Computed values

SOGGA predicts that orthorhombic BaSrO4 (Cmmm, orthorhombic) (remark: doubtful: it includes the strain energy of another functional's geometry) has an enthalpy of mixing ΔH_mix from the I4/mmm end members BaO2 and SrO2 of 25.40 meV atom⁻¹.

RPA@r2SCAN gives orthorhombic BaSr3O8 (Immm, orthorhombic) (remark: doubtful: the cell and its end members may not have kept one structure) an enthalpy of mixing ΔH_mix from the I4/mmm end members BaO2 and SrO2 of 20.53 meV atom⁻¹.